Compound, Symmetry, System, Functional, Remark, Surface energy [J/m2]
Y2CSe, #166, (10-14) facet, r²SCAN, -, 0.8
NiVTe2, #164, (0001) facet, r2SCAN+rVV10, -, 0.5
Fe3Co7, #123, (1 0 5) facet, r²SCAN, -, 2.6
AuGaTeS, #9, (0 2 1) facet, r2SCAN+rVV10, may be polar, 0.6
double perovskite Ca2ScNbO6, -, (0 0 1) facet, r²SCAN, -, 1.3
VMo4Si3, I4/mcm, (100) surface, r²SCAN, -, 2.5
Pb2PoTe, #166, (21-34) facet, r2SCAN+rVV10, -, 0.4
Ti3GaC, #63, (1 3 0) facet, r²SCAN, -, 2.1